wurtzite-structure GaN containing 8.33 at.% zinc and 8.33 at.% zirconium relative to total cations, (0001) film at -2% biaxial strain, one quasi-random Ga40Zn4Zr4N48 cell / r2SCAN+rVV10 / mean Bader charge of Ga 1.67 e
(Mg, Si) co-doped layered hexagonal GaN with 16.7% Mg and 16.7% Si on the cation sites, layers held flat, clamped to the wurtzite phase's (0001) plane at -2% biaxial strain, one quasi-random Ga32Mg8Si8N48 cell / r2SCAN+rVV10 / mean Bader charge of Ga 1.67 e / mean Bader charge of Mg 1.70 e / mean Bader charge of Si 3.14 e / mean Bader charge of N -1.92 e
(Ca, Sn)-codoped GaN in the rocksalt structure (12.5% and 12.5% of cation sites, respectively), stress-free, one quasi-random Ga36Ca6Sn6N48 cell / r2SCAN+rVV10 / mean Bader charge of Ga 1.66 e / mean Bader charge of Sn 2.13 e / mean Bader charge of Ca 1.46 e / mean Bader charge of N -1.69 e